We ran DFT (PBEsol) on cadmium incorporated on the zinc sublattice (Cd_Zn) in MgAuZn2 in I4/mmm (1 of 16 replaced) and found that its substitution energy is 0.21 eV.
When silver incorporated on the aluminum sublattice (Ag_Al) in 211 MAX phase Ti2AlC (1 of 8 replaced) is calculated with PET-MAD-S 1.6 (machine-learned potential), the substitution energy is 1.10 eV.
We ran SCAN+rVV10 on bismuth incorporated on the tellurium sublattice (Bi_Te) (site 4 of 4) in HfSnS2Te2 in P3m1 (1 of 12 replaced) (remark: doubtful: it includes the strain energy of another functional's geometry) and found that its substitution energy is 1.54 eV.
When copper incorporated on the manganese sublattice (Cu_Mn) (site 3 of 3) in La2Mn3RhP4 in P-4m2 (1 of 9 replaced) is calculated with optB88-vdW (remark: doubtful: it includes the strain energy of another functional's geometry), the substitution energy is 2.29 eV.
We ran PET-OMAD-S+D3(BJ) (machine-learned potential) on tin incorporated on the antimony sublattice (Sn_Sb) (site 2 of 4) in In4AlAsSb4 in Imm2 (1 of 12 replaced) and found that its substitution energy is 0.64 eV.
When iron incorporated on the silicon sublattice (Fe_Si) in hexagonal pentatitanium trisilicide (1 of 12 replaced) is calculated with hybrid DFT (HSE06), the substitution energy is 3.88 eV.
We ran hybrid DFT (HSE06) on cadmium incorporated on the aluminum sublattice (Cd_Al) in TiMo5Al2 in P-4m2 (1 of 8 replaced) (remark: doubtful: it includes the strain energy of another functional's geometry) and found that its substitution energy is 2.58 eV.
When indium incorporated on the zinc sublattice (In_Zn) in chalcopyrite zinc silicon arsenide in I-42d (1 of 8 replaced) is calculated with DFT (LDA) (remark: doubtful: it includes the strain energy of another functional's geometry), the substitution energy is 1.04 eV.
When scandium incorporated on the chromium sublattice (Sc_Cr) (12-fold site) in Cr23C6 in Fm-3m (1 of 23 replaced) is calculated with DFT (PBEsol), the substitution energy is 0.46 eV.
We ran hybrid DFT (HSE06) on hafnium incorporated on the tantalum sublattice (Hf_Ta) in TaAu5 in Amm2 (1 of 6 replaced) and found that its substitution energy is -1.40 eV.
We ran DFT (r2SCAN) on germanium incorporated on the silicon sublattice (Ge_Si) in Ga2SiTe in I-42d (1 of 8 replaced) and found that its substitution energy is -0.17 eV.
When bismuth incorporated on the tellurium sublattice (Bi_Te) in KNaCu2Te2 in P-3m1 (1 of 8 replaced) is calculated with r²SCAN+rVV10, the substitution energy is 1.83 eV.